Calculated properties

| compound | symmetry | case | functional | remark | result |
|---|---|---|---|---|---|
| amorphous InGaZnO4 (cooled at 270 K/ps) | - | O atom (of a hydroxyl; neighbours In at 2.15 Å (which has 5 O), Zn at 2.30 Å (5 O), In at 2.42 Å (5 O); H at 0.974 Å; 0.97 Å from the defect) at interstitial H (charge +1; as a hydroxyl; nearest metals Zn at 2.6 Å, In at 2.6 Å, In at 2.7 Å, Zn at 2.9 Å and Ga at 3.2 Å) | LAK on r2SCAN geometries | such values missed their lab check; a learned potential made the glass; includes a lasting rearrangement of the glass; the sign means little, as η is near 1 | quadrupole coupling C_Q of ¹⁷O -5.89 MHz; field-gradient asymmetry η 0.86 |
| AlP (F-43m) with Cd replacing 3.12% of the Al atoms (7.6×10²⁰ cm⁻³) | - | periodically repeated neutral dopants, lattice constants fixed at the undoped r2SCAN values, no SOC | TASK on r2SCAN geometries | not checked against measurements | spectral weight kept by the unfolded band (at the Fermi surface) 61 %; share of the band on Cd (at the Fermi surface) 7.9 %; share of the band on the replaced atom before doping (at the Fermi surface) 0.5 % |
| amorphous Ga-Zn oxide (Ga:Zn = 1:2) | - | O atom (bonded to 2 Ga and 1 Zn; 3.05 Å from the defect) at an O vacancy holding one H (charge +1; as H on metal; the missing O was bonded to 1 Ga and 2 Zn; nearest metals Ga at 1.7 Å, Zn at 1.9 Å, Zn at 3.3 Å, Zn at 3.3 Å and Ga at 3.3 Å) | r2SCAN meta-GGA | not checked against measurements; a learned potential made the glass; without the cell's charged background, about 0.2 eV higher per unit of positive charge; with the core hole its sign may differ | initial-state O 1s binding-energy shift (relative to its element's mean in the defect-free film) 0.34 eV; initial-state O 1s binding-energy shift (relative to the same atom without the defect) 0.04 eV |
| bare Pt(111) surface | - | ordered monolayer of the carboxylic acid C12H24O3 (R-COOH → RCOO* + ½ H2, R = 11-hydroxyundecyl), coverage 4.28 molecules nm⁻², 2 per surface cell | rev-vdW-DF2 | this kind of calculation missed its lab check | monolayer thickness (from the uncoated surface's top atom to the molecules', not counting H) 13.6 Å |
| I41/amd TiO₂ (anatase) as a freestanding (101) slab 4 cation layers thick | - | 2×1 periodicity, each surface with 1 × (3 O swapped for 2 N) per 39 Å² cell | one-shot HSE06 on r2SCAN+rVV10 orbitals and geometries | not checked against measurements; one-shot gaps come out too wide in this compound; the k-mesh can miss a band edge | electron affinity (from the bulk band edge, mean of both faces) 3.43 eV |
| hydroxylated monoclinic HfO2(-111), with 2.3 terminal OH, 2.3 bridging OH and 2.3 H2O per nm² | - | N atom (in C12H33HfN4; bonded to 2 C and Hf, and to Hf of the surface) of reacted Hf(NEtMe)4 (turned into C12H33HfN4 (with H from the slab, on Hf and O)), coverage 0.76 per nm² | PBEsol ΔSCF on r2SCAN+rVV10 geometries | its lab check passed, but had no case like this; other products may be lower | core-level N 1s binding energy (from the vacuum level of the adsorbate-free surface, calibrated to one measured line) 402.73 eV |
| 3-atom Nb cluster on θ-TaN(0001) with a full layer of NH in the sites of the next N | - | - | DFT (PBEsol) | an idealized termination; the same calculation in r2SCAN+rVV10 missed its lab check; reactions weren't searched for, so a lower one may exist | energy of a form that breaks surface bonds, relative to the lowest intact form -5.94 eV |
| bare tetragonal SrTiO3(001), SrO-ended | - | ordered monolayer of the amine C12H27N (R-NH2 → RNH2*, R = dodecyl), coverage 3.3 molecules nm⁻², 1 per surface cell | rev-vdW-DF2 | - | number of gauche bonds in the tails 0 per cell; mean number of bonds to the surface 2 per molecule; mean bond length from the molecule's N to the surface's Sr 2.99 Å |
| polar orthorhombic (Pca21) ZrO2 with Mg on 6.25% of the cation sites and W on 6.25% of the cation sites | - | stress-free, one quasi-random Zr28Mg2W2O64 cell, single domain, axis 1 the long one and 3 along the polarization as counted from fluorite | r2SCAN meta-GGA | not checked against measurements | elastic constant C44 79 GPa; elastic constant C55 69 GPa; elastic constant C66 105 GPa |
| the aqueous cleavage of the Si-H bond of SiH(NH2)2-H (a cluster model of hydrogen-rich nitride or polysilazane) by water | - | 3 further explicit waters, in pure water, associative path | DLPNO-CCSD(T)/CBS//B3LYP-D4 plus ωB97M-V/SMD solvation | this method missed its lab check; another path, with a much lower barrier, may be taken instead | Gibbs energy barrier at 25 °C (largest rise from the reactants or any minimum reached first) 79.2 kJ/mol; log10 of the Eyring rate per bond in s⁻¹ (25 °C, in pure water) -1.1 |
| amorphous In-Ga mixed oxide with a molar In-to-Ga ratio of 3:1 | - | O atom (bonded to 3 In and 1 Ga; 3.83 Å from the defect) at interstitial H (charge +1; as a hydroxyl; nearest metals In at 2.7 Å, In at 2.7 Å, In at 2.8 Å, In at 2.9 Å and In at 3.0 Å) | r2SCAN meta-GGA | not checked against measurements; a learned potential made the glass; includes a lasting rearrangement of the glass; without the cell's charged background, about 0.2 eV higher per unit of positive charge; with the core hole its sign may differ | initial-state O 1s binding-energy shift (relative to its element's mean in the defect-free film) 0.42 eV; initial-state O 1s binding-energy shift (relative to the same atom without the defect) 0.00 eV |
| amorphous In-Ga-Zn oxide (In:Ga:Zn = 4:1:1) | - | O atom (bonded to 4 In; 3.01 Å from the defect) (the higher in coupling of 2 such) at an O vacancy with one H 2.9 Å away (charge -1; as H on metal; the missing O was bonded to 3 In and 1 Zn; the metals nearest to the vacant site are In at 1.9 Å, In at 2.1 Å, Zn at 2.2 Å, In at 2.2 Å and In at 3.6 Å) | r2SCAN meta-GGA | such values missed their lab check; a learned potential made the glass; it may ionize in a larger cell; metals trap two of the electrons, and in HSE06 such forms are almost never as stable as charge +1; the sign means little, as η is near 1 | quadrupole coupling C_Q of ¹⁷O 1.95 MHz; field-gradient asymmetry η 0.95 |
| (0001) surface of β-Si₃N₄ with NH₂ and NH coverages of 6.0 and 6.0 nm⁻² | - | W atom (in Cl3H3N2W; bonded to N and 3 Cl, and to N of the surface) of the adsorbed product of the step N-WCl4* + N2H4 → N-WCl3(NHNH2)* + HCl (earlier: WCl5 binds at N-H and loses Cl as HCl), adsorbed at an areal density of 0.67/nm² | r2SCAN ΔSCF on r2SCAN+rVV10 geometries | its lab check passed, but had no case like this; its calibration, in a metal, may not carry over; the product may have lower forms; about the mean of a spin-split line; less sure for a transition metal in a compound | core-level W 4f7/2 binding energy (from the vacuum level of the adsorbate-free surface, calibrated to one measured line) 37.08 eV |
| hafnon (HfSiO₄) | - | vanadium on the Hf site, global-minimum configuration found for each charge state | HSE06 hybrid DFT | not checked against measurements | transition level above valence band (-1/-2) 5.16 eV; pressure coefficient of the transition level's height above the valence band (-1/-2) 48 meV/GPa; pressure coefficient of the transition level's depth below the conduction band (-1/-2) -23 meV/GPa |
| Co(CH₂CHCH₂)(CO)₃(ad) → Co(CH₂CHCH)(CO)₃(ad) + H(ad) on Co/Si-terminated CoSi(100) precovered with CH₃ at 5.1 × 10¹⁴ cm⁻² | - | A = 1.56 nm² | harmonic transition-state theory on optB88-vdW//rev-vdW-DF2 | the same calculation in rev-vdW-DF2 missed its lab check on clean surfaces' barriers; may be too fast, as any rise to the separated fragments isn't counted | log10 of the forward rate constant in s⁻¹ (200 °C) 7.6; log10 of the forward rate constant in s⁻¹ (300 °C) 8.6; log10 of the forward rate constant in s⁻¹ (400 °C) 9.2; log10 of the reaction probability per collision from the gas (300 °C, if the layer doesn't block it) 0.0 |
| zinc-blende ZnS(110), with one H2S for each top Zn, a third of them split into SH and H | - | band of the bend of SH bonded to Hf and Zn (the 3rd highest in wavenumber of 4 such; one mode per cell) at the reacting site after the step S-H* + HfCl4 → S-HfCl3* + HCl, 1.2 nm² cell | r2SCAN+rVV10 | the product may have lower forms | harmonic wavenumber 410 cm-1; harmonic wavenumber with D in place of H 308 cm-1 |
| Ni at the Ru(0001)/TiN(111) coincidence interface with N-terminated TiN | - | 1 solute per 1.01 nm², 16:13 surface unit cell match, twist angle 13.9°, TiN strain 0.3% and 0.3% | r2SCAN meta-GGA | not checked against measurements; an idealized interface, with no sites tried inside the TiN | free-surface segregation energy from a substitutional site in bulk Ru (negative if bound) (solute on the Ru fracture surface) -0.41 eV |
| amorphous In-Zn mixed oxide with a molar In-to-Zn ratio of 2:1 | - | In atom (bonded to 4 O; 3.79 Å from the defect) at an O vacancy (charge 0; the missing O was bonded to 3 In and 1 Zn; nearest metals In at 1.6 Å, In at 2.1 Å, In at 2.4 Å, Zn at 2.7 Å and In at 3.7 Å) | r2SCAN meta-GGA | such values missed their lab check, which had only other elements; a learned potential made the glass; it may ionize in a larger cell; the sign means little, as η is near 1 | quadrupole coupling C_Q of ¹¹⁵In -252 MHz; field-gradient asymmetry η 0.92 |
| HfZrO4 | Cmmm | Ag on Hf's site | r2SCAN meta-GGA | - | distance from the Ag atom to its nearest neighbour, O (charge -3) 2.22 Å; displacement of the Ag atom from the lattice site (charge -3) 0.03 Å |
| a-InGaZnO (In:Ga:Zn = 1:3:6) | - | O atom (bonded to 1 Ga and 3 Zn; 3.09 Å from the defect) at an O vacancy (charge 0; the missing O was bonded to 1 Ga and 3 Zn; nearest metals Zn at 1.5 Å, Ga at 2.2 Å, Zn at 2.4 Å, Zn at 2.6 Å and Ga at 3.1 Å) | LAK on r2SCAN geometries | such values missed their lab check; a learned potential made the glass; it may ionize in a larger cell | quadrupole coupling C_Q of ¹⁷O 3.70 MHz |
| 4H-SiC | - | Ti interstitial (Tiᵢ), 4H polytype, charge +4, atom: Si with 4 C at 1.77 to 2.10 Å and 1 Ti at 2.34 Å, 2.3 Å from the defect | r2SCAN ΔSCF | such values missed their lab check; the frozen core may make Si's shifts 10 to 20% too large | core-level Si 2p binding-energy shift (relative to the same site in the perfect crystal) 2.29 eV; core-level Si 2p binding-energy shift (relative to the mean over Si's sites in the perfect crystal) 2.30 eV; initial-state part of the Si 2p shift (relative to the same site in the perfect crystal) 2.40 eV; final-state (screening) part of the Si 2p shift (relative to the same site in the perfect crystal) -0.11 eV |
| ordered GeSe₀.₂₅S₀.₇₅ | P1̄, no. 2 | Si interstitial (Siᵢ), ordered alloy | r2SCAN+rVV10 with HSE06 band edges | a lower state may be missing | transition level above valence band (+2/-2) 0.77 eV; transition level below conduction band (+2/-2) 0.85 eV |
| an extra Sn atom in amorphous La2O3 | - | mean over cells' lowest sites | PBEsol on r2SCAN geometries | not checked against measurements; a learned potential made the glass; this method may prefer other sites | transition level above valence band (+4/+2) 1.08 eV; transition level above valence band (+2/0) 2.64 eV |
| gas-phase oxidative-addition pathway from Rh(CH₂CHCH₂)(CO)₂ + Cl₂ to Rh(CH₂CHCH₂)Cl₂(CO)₂ | - | - | r2SCAN-D4 on a saddle from the learned potential OrbMol-v2 | not checked against measurements; DFT didn't confirm this saddle | transition-state electronic energy relative to the separated reactants (singlet path) 34.7 kJ/mol |